{"compound": "Na₄Er₃YSe₈", "space_group": "R-3m", "method": "r2SCAN+rVV10", "electron eff. mass (ab plane) [m_0]": 0.47, "me*[001] [m_0]": 0.71}
{"compound": "β-LiAlH₄", "method": "r2SCAN+rVV10", "electron eff. mass (ab plane) [m_0]": 0.40, "me*[001] [m_0]": 2.5}
{"compound": "YSc(AsO₄)₂", "space_group": "I-4m2", "method": "DFT (r2SCAN)", "electron eff. mass (ab plane) [m_0]": 0.59, "me*[001] [m_0]": 0.65}
{"compound": "CaSe2O5", "space_group": "Pbcn", "method": "DFT (r2SCAN)", "me*[001] [m_0]": 0.89, "electron effective mass me* along the b direction [m_0]": 1.7, "effective mass of electrons along the crystallographic a axis [m_0]": 1.9}
{"compound": "K₃AgS₂", "space_group": "R-3c", "method": "r2SCAN+rVV10", "electron eff. mass (ab plane) [m_0]": 0.65, "me*[001] [m_0]": 0.28}
{"compound": "TlCdCrF6", "space_group": "Imma", "method": "r2SCAN+U", "effective mass of electrons along the crystallographic a axis [m_0]": 0.78}
{"compound": "NaVO₂(IO₃)₂·H₂O", "space_group": "P2₁", "method": "r2SCAN+rVV10", "me*[001] [m_0]": 2.9, "electron effective mass me* along the b direction [m_0]": 4.0}
{"compound": "K₃Mg₂CdCl₉", "space_group": "P-3m1", "method": "r2SCAN+rVV10", "electron eff. mass (ab plane) [m_0]": 0.39, "me*[001] [m_0]": 0.45}
{"compound": "Na3La2PuSe6", "space_group": "C2/m", "method": "r2SCAN+rVV10", "electron effective mass me* along the b direction [m_0]": 9.6, "electron effective mass at 9° from [10−1] [m_0]": 30}
{"compound": "Pb₂TmSbO₆", "space_group": "C2/c", "method": "DFT (r2SCAN)", "me* along [10−1] [m_0]": 0.28, "electron effective mass me* along the b direction [m_0]": 0.55, "me* along [101] [m_0]": 0.60}
{"compound": "Na₃TmCl₆", "space_group": "R-3", "method": "r2SCAN+rVV10", "electron eff. mass (ab plane) [m_0]": 4.2, "me*[001] [m_0]": 7.3}
{"compound": "MnMoF₆", "space_group": "R-3", "method": "r2SCAN+U", "me*[001] [m_0]": 15}
{"compound": "FeScIn₂O₆", "space_group": "R3", "method": "r2SCAN+U", "electron eff. mass (ab plane) [m_0]": 11, "me*[001] [m_0]": 13}
{"compound": "Sr3Sc2TeO9", "space_group": "P-3m1", "method": "DFT (r2SCAN)", "electron eff. mass (ab plane) [m_0]": 1.1, "me*[001] [m_0]": 1.2}
{"compound": "C16H12Cl2O2", "space_group": "P-1", "method": "r2SCAN+rVV10", "electron effective mass at 16° from the c axis [m_0]": 9.5, "electron effective mass at 16° from [11−1] [m_0]": 14, "electron effective mass at 22° from [1−10] [m_0]": 27}
{"compound": "HfSnO₄", "space_group": "I4₁md", "method": "DFT (r2SCAN)", "electron eff. mass (ab plane) [m_0]": 0.40, "me*[001] [m_0]": 0.29}